Calculated properties

With DFT (r2SCAN), we obtain for the iron cobalt germanide Fe₃Co₃Ge₂ in No. 47 a spectral reflectance R(λ) at 450 nm of 52 %, a spectral reflectance R(λ) at 550 nm of 56 %, a spectral reflectance R(λ) at 633 nm of 58 % and a spectral reflectance R(λ) at 650 nm of 58 %. With DFT (r2SCAN), we obtain for the calcium tin nitride Ca₂SnN₂ in No. 64 a solar absorptance of an opaque sample of 69 %, a daylight transmission at 10 nm thickness of 74 %, a spectral width of the indefinite-permittivity range of 1.19 eV and an average interband contribution to Im(ε) in the 800–2500 nm range of 1.7. Calculations on Y₄SbTe₃ in No. 221 with r2SCAN+rVV10 yield a plasma frequency of 4.98 eV, a root mean square (RMS) electron velocity on the Fermi surface of 7.60 ×10⁵ m/s and a resistivity–mean free path product (ρλ) of 15.6 ×10⁻¹⁶ Ω m². Calculations on Tl3CeBi3S8 in R-3m with r2SCAN shifted to the HSE06 gap+SOC yield a calculated energy difference ΔE (absorption onset minus band gap) of 0.39 eV, an E_onset (direct absorption, α = 10/μm) of 2.12 eV, an α_dir(589 nm) of 9.6 per μm and an ideal solar conversion efficiency of a 0.5 micron thick PV cell without phonon-assisted absorption of 23.2 %.